Calculated properties

Within HSE06, the (100) facet of LaCuOS in P4/nmm (7.9 Å thick film) is found to have an ionization potential of 4.6 eV.

Ge4N4OS in Cm was studied in LDA, where its lattice constant a equals 5.714 Å, its lattice constant b equals 9.858 Å and its lattice constant c equals 5.083 Å.

The (11-20) facet of delta1-MoN (5.7 Å thick film) was studied in PBEsol, where its density of states at the Fermi level equals 0.432 states/eV per atom.

Within revPBE, the (11-20) facet of InGaAlAs3 in P3m1 (8.2 Å thick film) is found to have an ionization potential of 4.9 eV.

Within PBE, AlInN2 in P3m1 is found to have a volume of 13 Å³ per atom.

The (010) facet of hydrophilite (CaCl2) (12.8 Å thick film) was studied in r2SCAN, where its surface energy equals 0.3 J/m².

As at the Se position (site 1 of 3) in Zn6S2Se3Te in P3m1 (site fraction 1/9) was studied in r2SCAN (remark: doubtful), where its net spin moment of the cell equals 0.249 μB and its largest spin moment on one atom equals 0.068 μB.

F at the O position (6-fold site) in Sr2TiRuO6 in I4/m (16.7% F substitution) was studied in PBE, where its net spin moment of the cell equals 0.966 μB and its largest spin moment on one atom equals 0.825 μB.